CaNi5B2 [Immm] by r²SCAN -> density 6.65 g/cm³, energy above competing phases 36 meV/atom, cohesive energy 5.01 eV/atom, states at Fermi level 0.41 per eV per atom